DFT results

Crystal  Symmetry  Method  Result
Zr2AlSi  Amm2  r2SCAN  electron–phonon coupling constant times mean square phonon energy 172.4 meV²; logarithmic average phonon frequency ω_log in r2SCAN 21.0 meV
double perovskite Ca2ScNbO6  -  HSE06  aa component of the lattice thermal conductivity tensor at 300 K (phonon Boltzmann equation, DFT-HSE06) 4.87 W/(m K); κ_lat along the b axis at 300 K from the phonon Boltzmann equation in HSE06 4.62 W/(m K); κL along c at 300 K (HSE06, phonon BTE) 5.01 W/(m K); MFP below which phonons contribute 50% of κ_lat at 300 K (HSE06, BTE) 26.1 nm; mean phonon thermal conductivity κph at 300 K for isotopically pure material (Boltzmann transport, HSE06) 4.86 W/(m K); four-phonon scattering rate normalized to the total rate for heat-carrying phonons at 300 K (BTE at the HSE06 level) 10.5 %